{"formula": "Ba4MnFeTa2O12", "sg": "P42/mmc, #131", "xc": "r2SCAN", "net magnetization [μB/atom]": 0.00}
{"formula": "BaLaV4As4", "sg": "P4/mmm", "xc": "r2SCAN", "net magnetization [μB/atom]": 0.00}
{"formula": "Mn2SnGe", "sg": "P-1", "xc": "r2SCAN", "remark": "the magnetic order is undecided", "net magnetization [μB/atom]": 1.46}
{"formula": "FeNiB", "sg": "P4/nbm, #125", "xc": "r2SCAN", "remark": "the magnetic order is undecided", "net magnetization [μB/atom]": 0.83}